## Co2 Ge2 Y1 in I4/mmm
PBEsol+U+SOC results
density of electronic states g(E) within roughly 0.4 eV on either side of the Fermi level: 0.706 states/eV per atom

## Ag2 Sb4 Sr3 Zn2 in P-3m1
r2SCAN results
density of electronic states g(E) within roughly 0.4 eV on either side of the Fermi level: 0.073 states/eV per atom

## SrAuGa in Pnma
r2SCAN results
density of electronic states g(E) within roughly 0.4 eV on either side of the Fermi level: 0.513 states/eV per atom

## Mo6 P4 Zr1 in P-6m2
PBEsol results
density of electronic states g(E) within roughly 0.4 eV on either side of the Fermi level: 0.688 states/eV per atom

## Ga2 Mg1 Mn1 Ru4 in Immm
OFR2 results
density of electronic states g(E) within roughly 0.4 eV on either side of the Fermi level: 0.805 states/eV per atom
electron spin polarization in an energy window around EF: 10.96 %
highest spin moment of any atom: 2.577 Bohr magnetons

## As3 Bi1 Ga4 in Amm2, Imm2 order
PBEsol results
density of electronic states g(E) within roughly 0.4 eV on either side of the Fermi level: 0.061 states/eV per atom
energy relative to the Amm2 ordering: 0.000 meV per atom

## Be1 Cu2 Se3 Si1 Te1 in Pm
PBEsol+D3 results
density of electronic states g(E) within roughly 0.4 eV on either side of the Fermi level: 0.296 states/eV per atom

## Al2 Au3 Ga1 Ti3 Zn3 in P-1, P-1 order with 44% unlike pairs
BEEF-vdW results
density of electronic states g(E) within roughly 0.4 eV on either side of the Fermi level: 0.619 states/eV per atom